Simulation summary

r2SCAN+SOC run on ScAuAgGa(110) slab (F-43m), 9.2 Å thick layer finished: density of states N(E) averaged over approximately E_F ± 0.2 eV = 0.465 states/eV per atom
HSE06 run on SnGe5S3Te3 (P1), Ga substituting for Ge (site 3 of 5), 1 in 10 (remark: doubtful: it includes the strain energy of another functional's geometry) finished: energy of substitution = -0.08 eV
PBEsol run on SrYAgSe3 (C2/m), neutral Se vacancy (V_Se) (next to 2 Sr and 3 Y), 36-atom supercell, elemental reference states (remark: doubtful: it relaxed to a cell whose proportions differ from the given one's by over 8%) finished: defect formation enthalpy ΔH_f = 3.17 eV
MACE-MPA-0 (machine-learned potential) run on Ti4RuPd(101) slab (P4/mmm), 11.7 Å thick layer finished: γ_surf = 2.19 J m-2
PBEsol run on ZnTe (zinc telluride) (P6_422), Ge dopant on a Te site (Ge_Te), 1 in every 12 substituted finished: cell parameter a = 4.267 Å, lattice constant c = 9.390 Å, avg. dopant–NN distance (4 neighbors) = 2.458 Å, relative change in volume per atom = -1.810 %
HSE12s+SOC run on BaSrMg4 (F-43m), neutral H interstitial, 24-atom cell finished: density of states N(E) averaged over approximately E_F ± 0.4 eV = 0.678 states/eV per atom
DD-r2SCANH run on RbH2SeI (Pmma), Cl substituting for I, 25% Cl finished: calculated largest gap near E_F = 6.075 eV, calculated energy separation between the highest filled and lowest empty states = 6.075 eV
r2SCAN+rVV10 run on LaCoN3(010) slab (C2/m), 8.0 Å thick layer finished: γ_surf = 1.00 J m-2
PBEsol run on Sn3Ge4 (P-1), Sb substituting for Sn (site 3 of 3), 1 in 12 (remark: doubtful) finished: energy of substitution = 0.50 eV
r2SCAN+rVV10 run on LaSbO4 (lanthanum orthoantimonate) (C2/c), Ba dopant on a La site (Ba_La), 1 in every 8 substituted finished: energy of substitution = 4.72 eV
r²SCAN run on In2BiSe (Fddd) finished: density of states N(E) averaged over approximately E_F ± 0.4 eV = 0.301 states/eV per atom
BLYP run on NaAgInGaTe4 (I-4) (remark: doubtful: it includes the strain energy of another functional's geometry) finished: mixing energy relative to NaAgIn2Te4 and NaAgGa2Te4 in the I-42m structure = -1.405 meV/atom
PBEsol run on tetragonal SrTiO3 (I4/mcm), Mo substituting for Sr, 1 in 8 (remark: doubtful: the moment doesn't fit the electron count, so bands are partly filled on this k-mesh) finished: total spin moment per cell = 3.299 μB, largest on-site spin moment = 1.758 μB
mBEEF run on Sc4Ge2O (I4/mmm) finished: density of states N(E) averaged over approximately E_F ± 0.4 eV = 0.735 states/eV per atom
r²SCAN run on ScNiZn4 (Pmma), Ta substituting for Sc, 1 in 4 finished: cell parameter a = 6.685 Å, unit cell dimension b = 4.020 Å, lattice constant c = 6.545 Å, avg. dopant–NN distance = 2.404 Å, relative change in volume per atom = -2.280 %
r²SCAN run on HfTi2N3 (P-1), neutral Ti vacancy (V_Ti) (site 2 of 2), simulation box of 24 atoms finished: density of states N(E) averaged over approximately E_F ± 0.4 eV = 0.352 states/eV per atom
PBEsol run on NiAu, (001)-oriented film, ~14 Å thick finished: cell parameter a = 2.818 Å, nearest-neighbor distance averaged over all atoms = 2.508 Å, thickness d from the bottommost to the topmost atom = 11.65 Å
PBEsol run on LaYGa2Al2(11-20) slab (P-3m1), 8.6 Å thick layer finished: density of states N(E) averaged over approximately E_F ± 0.2 eV = 0.613 states/eV per atom
PBEsol run on Cs2Ca2H2Cl3F (Fmmm) finished: speed of sound (shear waves, polycrystal) = 2.370 km s⁻¹, θ_D from elastic constants = 269.2 K
r²SCAN run on In6AlSb7 (I-4m2), neutral Sb vacancy (V_Sb) (site 1 of 4), simulation box of 28 atoms finished: average outward displacement of the defect's nearest neighbors = -0.232 Å, greatest distance moved by any host atom = 1.198 Å
r2SCAN+rVV10 run on orthorhombic calcium metastannate, Ta dopant on a Sn site (Ta_Sn), 1 in every 8 substituted (remark: doubtful: it includes the strain energy of another functional's geometry) finished: energy of substitution = -2.98 eV
TM run on PbP2O6 (P21/c), neutral P vacancy (site 1 of 4), 72-atom cell, from the pure elements (remark: doubtful: it includes the strain energy of another functional's geometry) finished: defect formation enthalpy ΔH_f = 10.18 eV
r²SCAN run on NbCo5(100) slab (Cmmm), 7.1 Å thick layer finished: γ_surf = 2.50 J m-2
PBEsol run on GeS2 (germanium disulphide) (Fdd2), Bi dopant on a S site (Bi_S) (site 2 of 3), 1 in every 24 substituted finished: total spin moment per cell = 1 μB, largest on-site spin moment = 0.303 μB
PBEsol run on Y2Sc5InN8 (P4/mmm), neutral Sc vacancy (V_Sc) (site 1 of 2), simulation box of 32 atoms (remark: doubtful: the moment doesn't fit the electron count, so bands are partly filled on this k-mesh) finished: total spin moment per cell = 0.773 μB, largest on-site spin moment = 0.103 μB
PET-OMAD-S (machine-learned potential) run on Ta4Ru (I4/m) finished: ΔE_f = -0.19 eV/atom
HISS+SOC run on Hg3S2Se(010) slab (Cmc2_1), 10.9 Å thick layer finished: calculated energy band gap = 1.56 eV
PBEsol run on Fr3CuAg2Sb2 (C2/m) (remark: doubtful) finished: ⟨ε_∞⟩ = 8.117, orientationally averaged refractive index in the long-wavelength limit = 2.849
SCAN+rVV10 run on SnPt3S4Se4 (P-3m1), P dopant on a S site (P_S) (site 1 of 2), 1 in every 16 substituted finished: calculated largest gap near E_F = 0.317 eV, calculated energy separation between the highest filled and lowest empty states = 0.000 eV
r²SCAN run on CdSnCl6 (R-3) finished: effective mass of electrons = 0.51 m_e
PBEsol0 run on ZnO (zinc monoxide) finished: calculated largest gap near E_F = 3.093 eV, calculated energy separation between the highest filled and lowest empty states = 3.093 eV; vs measured: band gap = 3.2 eV (wurtzite)
PBEsol run on ordered InTe0.5S2.5 (P1) finished: calculated energy band gap = 1.71 eV